Simulation summary

Compound  Symmetry  System  Functional  Density of states within about 0.2 eV of the Fermi energy [states/eV per atom]
orthorhombic Y2NiGe6  Amm2, #38  (0 1 0) face, slab thickness = 4.0 Å  DFT (PBEsol)  0.536
tetragonal RuPtNi2Al2  P4mm, #99  (1 1 0) face, slab thickness = 9.9 Å  HSE06 hybrid DFT  0.520
MoPt3Pd3  -  (0001) thin film, slab thickness of about 9 Å, indexed in the ordered cell, Pd atoms nearest the surface replaced with Au  BEEF-vdW  0.847
TiIr3  P63/mmc  (0001) surface, 8.8 Å film  r2SCAN meta-GGA  1.115